Calculated properties

Within DFT-PBEsol, tetragonal Hf2ZrTiN4 [I-4m2] is found to have a formation enthalpy of -1.87 eV atom⁻¹.